DFT results

Compound; System; Method; Remark; Result
CuZn(110) on a Nb2O5(111) substrate; -; r²SCAN+rVV10; -; vertical distance across the interface 1.75 Å
ScAl3(100) (Pm-3m) contact on KN3(112) (I4/mcm); -; r²SCAN+rVV10 with HSE06 band edges; this method failed a lab check: a barrier's change between two metals on one substrate; "n-type Schottky barrier 1.51 eV; p-type Schottky barrier 4.01 eV"
Ag2O3(110) (Fdd2) with a PbTe(110) (Fm-3m) overlayer; -; r²SCAN+rVV10 with HSE06 band edges; -; valence band offset E_v(PbTe) − E_v(Ag2O3) 1.47 eV
substitutional N on the Si site at the C54-TiSi2(111)/Si(001) interface; 1.12×10¹⁴/cm²; DFT-HSE06; "another sort of site lies lower; an idealized interface; the same calculation in r2SCAN failed its lab check"; "energy for Si-site substitution in the third atomic layer of Si with respect to the main interfacial site 0.81 eV; relative energy of the interface interstitial (main interface site as zero) -0.14 eV; energy change on moving the impurity from the main interface site to a substitutional site in the first silicon atomic layer 0.00 eV; ΔE(X_Si, bulk C54-TiSi2), referenced to the main interface site 3.27 eV"
RbH(100) (Fm-3m) covered by ZnTe(100) (F-43m); -; r²SCAN+rVV10; -; "W_sep 0.74 J m⁻²; shortest interatomic distance across the interface 1.68 Å; interface dipole 2.77 eV"
VZn3 on O-terminated diamond(111); -; r²SCAN with HSE06 band edges; this method failed its lab check; "n-type Schottky barrier 3.84 eV; p-type Schottky barrier 1.46 eV"
InP(110) covered by HfGe2; -; r²SCAN with HSE06 band edges; "this method failed a lab check: a barrier's change between two contacts on one III–V crystal; this method failed a lab check: a barrier's change between two nitrides or other such compounds on Si or Ge"; "n-type Schottky barrier 0.11 eV; p-type Schottky barrier 1.22 eV"
Si3N4(10-10) (P6_3/m) covered by AgCoO2(0001) (P6_3/mmc); -; r²SCAN+rVV10; -; "W_sep 1.53 J m⁻²; shortest interatomic distance across the interface 2.11 Å; interface dipole -1.03 eV"